First-principles data

GGA-PBEsol gives Zr substituting for Nb in C15 NbCr2 (space group Fd-3m) (1 in 8) a D(E) averaged from about 0.4 eV below to about 0.4 eV above EF of 1.063 states/eV per atom.